Simulation summary

PBEsol run on hexagonal lithium aluminate (LiAlO2) [No. 194], at a pressure of 8 GPa finished: electron effective mass = 0.49 m₀
LDA run on Al4GaNP4 [Imm2], -2% uniaxial strain along [001] finished: electron effective mass = 0.20 m₀
PBEsol run on tetragonal germanium diselenide (GeSe2) [No. 122] finished: electron effective mass = 0.53 m₀
PBEsol+D3(BJ) run on triclinic Ga2ZnS2TeSe [No. 1] finished: electron effective mass = 0.16 m₀